crystal & system & method & remark & BE(Cu 2p3/2) relative to the Fermi edge with single-line experimental calibration [eV] & XPS chemical shift of Cu 2p3/2 from the substrate component [eV] \\
\hline
bare Cu(111) & surface Cu atom (bonded to 9 Cu, and to Cl of the adsorbate; level with the adsorbate-free surface's top heavy atom; one of 8 alike) beside reacted PCl3 (split into P (on Cu) and 3 × Cl (on Cu)), coverage 1.14 per nm² & PBEsol ΔSCF on r2SCAN+rVV10 geometries & its lab check passed, but had no case like this; other products may be lower & 932.59 & -0.22 \\